First-principles data

We ran r2SCAN+rVV10 shifted to the HSE06 gap on Sb2Te2O7 [C2/m] and found that its refractive index at long wavelengths is 2.19, its electronic permittivity is 4.81, its refractive index at 589 nm is 2.28, its birefringence at long wavelengths is 0.256, its birefringence at 589 nm is 0.296 and its Abbe number is 19.